Nb (Im$\bar{3}$m, no. 229), in tension along [110], other stresses relaxed
functional: r2SCAN
remark: the structure may change to another form before the highest stress; past the first instability in r2SCAN
length of the most stretched Nb–Nb bond at 45% tensile strain: 3.713 Å